DFT-PBEsol gives tetragonal Ta2V2WCr [P4mm, No. 99] a bulk modulus of 228 GPa.

DFT-PBEsol predicts that monoclinic AgZnAlTe3 [Cm, No. 8] has a bulk modulus of 50 GPa.

PET-OMat-S (machine-learned potential) gives orthorhombic HfW2Si6 [C222, No. 21] a bulk modulus of 185 GPa.

DFT-PBEsol predicts that CuAl3As2Te2 [P-4m2] has a bulk modulus of 65 GPa.

MACE-MPA-0 (machine-learned potential) gives TaMoIr2 [I-4m2] a bulk modulus of 279 GPa.

DFT-PBEsol gives CdPbSb2 [I-42d] a bulk modulus of 39 GPa.

DFT-PBEsol predicts that hexagonal BaCdPb [P63/mmc, No. 194] has a bulk modulus of 29 GPa.

DFT-PBEsol predicts that rhombohedral tristrontium dibismuthide [R-3, No. 148] has a bulk modulus of 29 GPa.